Computed values

InGa3AlP5 (R3m), (0001) in-plane biaxial strain of +2.25%, no out-of-plane cell relaxation by HSE03 => theoretical smallest valence-to-conduction band gap at the same k-point 1.673 eV
In2GaAlO6 (Cm), +6.75% shear strain between [100] and [010] by HSE06@PBE => theoretical smallest valence-to-conduction band gap at the same k-point 3.162 eV
KCaZrTaO6 (F-43m) by HSE => theoretical smallest valence-to-conduction band gap at the same k-point 4.266 eV
CsCl-type CsBr, -1.2% (110) biaxial strain by GGA-PBEsol => theoretical smallest valence-to-conduction band gap at the same k-point 4.455 eV; vs measured: unstrained CsBr (Pm-3m): band gap = 7.3 eV
2H-SiC (P63mc), shear strain of +3.38% between the [0001] and [1-100] directions by SCAN => theoretical smallest valence-to-conduction band gap at the same k-point 4.473 eV; vs measured: unstrained SiC (cubic, F-43m): smallest direct gap = 6.0 eV (300 K)
WMoSe3Te (P3m1), -2.4% biaxial strain in the (0001) plane by DFT-LDA => theoretical smallest valence-to-conduction band gap at the same k-point 1.135 eV
defect chalcopyrite HgGa2S4 by HSE06@PBE => theoretical smallest valence-to-conduction band gap at the same k-point 2.492 eV; vs measured: smallest direct gap = 2.84 eV
cubic SbNa3 by HSE06@PBE => theoretical smallest valence-to-conduction band gap at the same k-point 1.106 eV; vs measured: SbNa3 (hexagonal, P63/mmc): band gap = 1.1 eV (n-type photocathode)
PbHfS3 (Pm-3m) by GGA-PBEsol => theoretical smallest valence-to-conduction band gap at the same k-point 0.852 eV
CsCdClI2 (Pmmm) by PW91 => theoretical smallest valence-to-conduction band gap at the same k-point 1.776 eV
In2PAs (P-4m2) by GGA-PBEsol (remark: doubtful: the gap is so narrow that the bands may be crossed or inverted) => theoretical smallest valence-to-conduction band gap at the same k-point 0.079 eV
4H-Si (P63/mmc) by revTPSS => theoretical smallest valence-to-conduction band gap at the same k-point 1.323 eV; vs measured: Si (diamond, Fd-3m): smallest direct gap = 3.35 eV (0 K, at zone centre)